First-principles data

crystal, symmetry, case, method, out-of-plane strain normal to (0001) [%]
Ca1 F1 N1 Sr1, "R3m, no. 160", +0.5% biaxial strain in the (0001) plane, PBEsol, -0.345
colquiriite lithium calcium hexafluoroaluminate, -, +0.75% biaxial strain in the (0001) plane, PBEsol, -0.736
Ge3 Si8 Sn1, "P3m1, no. 156", +1.2% biaxial strain in the (0001) plane, PBEsol, -0.478
Mo1 Se2 Te2 W1, "P3m1, no. 156", +2.25% biaxial strain in the (0001) plane, PBE+D3(BJ), -0.919